Within PBEsol, La6Ge2Se3S (space group C2) is found to have an enthalpy of formation of -1.71 eV atom⁻¹.

ordered TiS1.5Se0.5 (space group Pm) was studied in rev-vdW-DF2, where its enthalpy of formation equals -1.44 eV atom⁻¹.

Within MS0, Sn2PbSi5 (space group Cmm2) is found to have an enthalpy of formation of 0.27 eV atom⁻¹.

ordered ZnS0.8Te0.2 (space group R3m) was studied in vdW-DF2, where its enthalpy of formation equals -0.83 eV atom⁻¹.

Cu2ZnSiSeSTe2 (space group Cm) was studied in PBEsol, where its enthalpy of formation equals -0.27 eV atom⁻¹.

Pb2FeO2F2 (space group I4/mmm) was studied in r²SCAN+rVV10, where its enthalpy of formation equals -1.75 eV atom⁻¹.

Within LDA, ZnHg3Se2Te2 (space group Cmm2) is found to have an enthalpy of formation of -0.20 eV atom⁻¹.

Within PBEsol, Zn2OS (space group Cm) is found to have an enthalpy of formation of -1.08 eV atom⁻¹.

Within HSE06, ZnHfS3 (space group R-3c) is found to have an enthalpy of formation of -1.26 eV atom⁻¹.

Within LDA, ordered Sn0.75Ge0.25Se (space group Cm) is found to have an enthalpy of formation of -0.25 eV atom⁻¹.

Pb3Zn2S5 (space group R-3m) was studied in rev-vdW-DF2 (remark: doubtful: it includes the strain energy of another functional's geometry), where its enthalpy of formation equals -0.61 eV atom⁻¹.

LaTiCu2Ga (space group I-4m2) was studied in PBEsol, where its enthalpy of formation equals -0.25 eV atom⁻¹.

In the lab, HfO2 (phase not stated) shows a formation enthalpy of -273.6 kcal/mol (298.15 K, combustion calorimetry). Within r2SCAN, HfO2 (space group Pbcn) is found to have an enthalpy of formation of -3.78 eV atom⁻¹.

Ca5NbO6 (space group C2/m) was studied in r²SCAN+D3(BJ)-ATM, where its enthalpy of formation equals -2.90 eV atom⁻¹.

CaMgRh2O2 (space group Fmmm) was studied in HSE06, where its enthalpy of formation equals -1.13 eV atom⁻¹.

LuScAsTe (space group R3m) was studied in LAK, where its enthalpy of formation equals -1.30 eV atom⁻¹.

Within PBEsol, MgBi2O6 (space group C2/m) is found to have an enthalpy of formation of -1.14 eV atom⁻¹.

La3CSb (space group Pm-3m) was studied in r²SCAN+D3(BJ) (remark: doubtful: it includes the strain energy of another functional's geometry), where its enthalpy of formation equals -0.76 eV atom⁻¹.

Within PET-MAD-S 1.6 (machine-learned potential), Au3VS2Te2 (space group Cmm2) is found to have an enthalpy of formation of -0.27 eV atom⁻¹.

Within PBEsol, Ag3NbS4 (space group I-43m) is found to have an enthalpy of formation of -0.31 eV atom⁻¹.

Within r2SCAN, ScPdPtZn (space group F-43m) is found to have an enthalpy of formation of -0.94 eV atom⁻¹.

TlRbSe (space group F-43m) was studied in r2SCAN, where its enthalpy of formation equals -0.79 eV atom⁻¹.

Within HSE06, HfIr2In (space group P4/mmm) (remark: doubtful: it includes the strain energy of another functional's geometry) is found to have an enthalpy of formation of -0.75 eV atom⁻¹.

Cu2Hg2Sc2TeS5 (space group P1) was studied in r2SCAN, where its enthalpy of formation equals -0.90 eV atom⁻¹.